Simulation summary

crystal	system	theory	remark	log10 of the uptake rate on Ru(0001) over that on HfO2 (150 °C)	log10 of the uptake rate on Ru(0001) over that on HfO2 (250 °C)	log10 of the uptake rate on Ru(0001) over that on HfO2 (350 °C)
clean (0001) surface of ruthenium in comparison with amorphous HfO₂ bearing 6.7 OH per square nanometer	initial uptake of HfI4 after the inhibitor butanal (100 Pa; a layer with a one-molecule gap in each cell wherever it stays), precursor supplied at 10 Pa	transition-state theory on rev-vdW-DF2//r²SCAN+rVV10 (no better than guessing on published processes)	this method missed its lab check on sticking probabilities; first steps on ideal surfaces, not a film's selectivity; one patch of a glass that a learned potential made; this approach missed its lab check on selectivity; uptake on HfO2 is rough; uptake on Ru(0001) may be too high	0.0	0.0	0.0